Computed values

1. wurtzite beryllium oxide in P6_3mc, Ca–vacancy pair moving on the Be sublattice, path: the lowest for long-range travel within one plane, charge -2: r²SCAN (remark: a rival form or path lies close; not checked against measurements) lowest eigenvalue of the saddle-point elastic dipole tensor relative to the orientation-averaged ground state (positive for lattice expansion) -5.8 eV, intermediate principal value of the saddle-point elastic dipole tensor relative to the orientation-averaged ground state (positive = expansive) 6.2 eV, largest principal value of the saddle-point elastic dipole tensor relative to the orientationally averaged ground-state dipole tensor (positive for lattice expansion) 7.2 eV
2. N diffusion along the coincidence-site-lattice interface between Rh(111) and β-Si3N4(0001), 25:3 coincidence cell, rotation angle 30°, Si3N4 strained by 2% and 2%: GGA-PBEsol (remark: the same calculation in r2SCAN missed its lab check; an idealized interface) energy penalty for substitutional occupancy by N relative to its most stable state there 0.54 eV, energy of N in the interstitial position above its ground-state configuration there 0.00 eV
3. O vacancy near the SiO2/polar-Al0.25Ga0.75N interfaces, 5.9 Å into the amorphous SiO2 from interface 1, the metal face, (0001), of Al0.25Ga0.75N against SiO2, total charge 0, reaction: among the atoms of Si-Si + a free H atom, a step that forms Si-H: RPBE (remark: one path at one site in one model; the start was held apart, and is no minimum; not checked against measurements) ΔEIS vs. the neutral site and an isolated H atom 0.29 eV
4. unpassivated, adsorbate-free Ge(001) surface, 2×1, reaction GeH3SiH3(g) → GeH2SiH3* + H* (dissociative adsorption) at the two atoms of one dimer (bare Ge and bare Ge), 2.56 nm² simulation cell: transition-state theory on HSE06-D3(BJ)//r²SCAN+rVV10 (remark: r2SCAN+rVV10 missed its lab check on barriers) base-10 logarithm of the per-site rate (s⁻¹, per free site) of barrier crossing from the gas at 1 Torr and 300 °C 2.1, base-10 logarithm of the per-site rate (s⁻¹, per free site) of barrier crossing from the gas at 1 Torr and 400 °C 2.0, base-10 logarithm of the per-site rate (s⁻¹, per free site) of barrier crossing from the gas at 1 Torr and 500 °C 1.9, log10 of the surface reaction rate constant in s⁻¹, starting from the adsorbed state, at 300 °C 6.8, log10 of the surface reaction rate constant in s⁻¹, starting from the adsorbed state, at 400 °C 7.6, log10 of the surface reaction rate constant in s⁻¹, starting from the adsorbed state, at 500 °C 8.2
5. diamond (carbon), substitutional W (W_C), charge +1, spin 1/2, about D2d symmetry, nucleus: W with 12 C at 1.86 to 2.60 Å, part of the defect and with the most spin: DD-PBE0 on HSE06 geometries site spin magnetisation (Voronoi-cell integration) 0.686 electrons
6. aqueous acid–base equilibrium [TaO(C2H4NO2)2(OH)(H2O)] ⇌ H⁺ + [TaO(C2H4NO2)2(OH)2]⁻, ligand, in any protonation state: glycinate: PBE0-D3(BJ)/SMD//B3LYP-D4 with no outer waters and a literature proton hydration energy (remark: the same calculation in ωB97M-V/SMD missed its lab check; the method's mean absolute error on like measurements is 4.1 log units) dissociation constant (pKa, 25 °C) 10.0
7. bare monoclinic ZrO2(001) substrate, ordered monolayer of the alcohol C4H10O (R-OH → RO* + H*, R = butyl, H* on a surface anion), Γ = 2.48 molecules nm⁻², 2/cell: rev-vdW-DF2 (remark: this kind of calculation missed its lab check; such changes were mostly too negative; the surface may rebuild to a lower form) coating-induced vacuum level shift without band bending -1.00 eV
8. Co-for-Si substitution at the Σ11 (113)[1-10] symmetric tilt grain boundary in cubic fluorite-type NiSi2, areal solute density 1/0.72 nm⁻²: r²SCAN (remark: not checked against measurements) lowest segregation energy, referenced to a substitutional site in bulk NiSi2 (negative values favour segregation) -0.36 eV